LDA+U run on CrF₅ (chromium pentafluoride) (Pbcm, No. 57), Mn_Cr, site fraction 1/4 finished: total spin moment per cell = 5 Bohr magnetons, largest atomic spin magnetic moment = 2.132 Bohr magnetons
DFT (LDA) run on ThNAt (P4/nmm, No. 129), Hᵢ⁰, 24-atom supercell finished: total spin moment per cell = 1 Bohr magnetons, largest atomic spin magnetic moment = 0.213 Bohr magnetons
DFT (LDA) run on rock-salt lead selenide, Hf_Pb, 3.7% Hf doping finished: total spin moment per cell = 0.010 Bohr magnetons, largest atomic spin magnetic moment = 0.002 Bohr magnetons
DFT-PBEsol run on fergusonite gadolinium niobate, Cu_Nb, site fraction 1/4 finished: total spin moment per cell = 26 Bohr magnetons, largest atomic spin magnetic moment = 6.846 Bohr magnetons
DFT-PBEsol run on cesium iron sulfide (CsFe₂S₃) (C2/m, No. 12), V_Cs⁰, 24-atom supercell (remark: doubtful) finished: total spin moment per cell = 0.004 Bohr magnetons, largest atomic spin magnetic moment = 1.640 Bohr magnetons
DFT-HSE06 run on InAlPSb (Pmm2, No. 25), V_In⁰ (site 1 of 3), 24-atom supercell (remark: doubtful) finished: total spin moment per cell = 0.000 Bohr magnetons, largest atomic spin magnetic moment = 0.000 Bohr magnetons
rVV10 run on lithium palladium bromide (Li₂PdBr₆) (P3̄1m, No. 162), V_Li⁰, 27-atom supercell finished: total spin moment per cell = 0.999 Bohr magnetons, largest atomic spin magnetic moment = 0.115 Bohr magnetons
DFT-r2SCAN run on Ga₂AlBN₄ (P4̄2m, No. 111), V_Ga⁰, 32-atom supercell finished: total spin moment per cell = 3 Bohr magnetons, largest atomic spin magnetic moment = 0.451 Bohr magnetons
vdW-DF2 run on Sr₂SnO₄ (strontium orthostannate) (P4₂/ncm, No. 138), Mn_Sn, site fraction 1/4 finished: total spin moment per cell = 3.008 Bohr magnetons, largest atomic spin magnetic moment = 2.618 Bohr magnetons
DFT-PBEsol run on magnesium molybdenum nitride (MgMoN₂) (P6₃/mmc, No. 194), Sc_Mg, site fraction 1/8 (remark: doubtful: the moment doesn't fit the electron count, so bands are partly filled on this k-mesh) finished: total spin moment per cell = 0.626 Bohr magnetons, largest atomic spin magnetic moment = 0.067 Bohr magnetons
DFT-PBEsol run on rutile titanium dioxide (P4₂/mnm, No. 136), Ge_O, site fraction 1/32 (remark: doubtful: two programs disagree under PBEsol) finished: total spin moment per cell = 3.963 Bohr magnetons, largest atomic spin magnetic moment = 0.287 Bohr magnetons
DFT-PBEsol run on juangodoyite Na2CuC2O6 (P21/c), Pb substituting for Na, 1 in 8 finished: total spin moment per cell = 3 Bohr magnetons, largest atomic spin magnetic moment = 0.533 Bohr magnetons